Calculated properties

| crystal | symmetry | system | theory | bulk modulus [GPa] | measured |
|---|---|---|---|---|---|
| InAlP2 | P3m1 | - | GGA-PBEsol | 76 | - |
| AlCoRhTi | P4mm, #99 | - | PET-OMat-S (machine-learned potential) | 171 | - |
| O3-NaRhO2 | R-3m | +2% biaxial strain in the (0001) plane | GGA-PBEsol | 116 | - |
| chalcopyrite Ga₀.₅Al₀.₅N | - | - | GGA-PBEsol | 195 | - |
| Sn2GeSi | P-4m2 | +3% uniaxial strain along [001] | GGA-PBEsol | 53 | - |
| HfTaC2 | P-3m1 | - | SevenNet-l3i5 (machine-learned potential) | 266 | - |
| ZrTaGe2 | R-3m | - | r²SCAN | 138 | - |
| ordered Hf₀.₂₅Ti₀.₇₅N | Pm3̄m, #221 | - | GGA-PBEsol | 294 | - |
| Ga₂InSb₃ | I4̄m2, #119 | - | GGA-PBE | 43 | - |
| LuLi | Pm-3m | on the lattice of LuAu | PET-MAD-S 1.6 (machine-learned potential) | 83 | - |
| GaRu₂Ta₃ | P4/mmm, #123 | - | GGA-PBEsol | 207 | - |
| IrRu | P6̄m2, #187 | - | PET-OMAD-S (machine-learned potential) | 353 | - |
| ordered Sc₀.₅Al₀.₅N | P4/mmm, #123 | -1.5% uniaxial strain parallel to [110] | GGA-PBEsol | 234 | - |
| lead(II) fluoride | Fm3̄m, #225 | - | GGA-PBEsol | 77 | bulk modulus 63 GPa (cubic, 296 K, adiabatic) |
| silicon carbide | P3m1, #156 | (0001)-plane biaxial strain: -0.75% | GGA-PBEsol | 217 | unstrained SiC (phase not stated): bulk modulus 224 GPa |
| MoSb | P-6m2 | - | GGA-PBEsol | 156 | - |